GdFe4Ga2Al6 (Immm) by r2SCAN -> calculated bandgap 0.00 eV
Cs3Sn3Bi (R3c) by HSE06 -> calculated bandgap 1.60 eV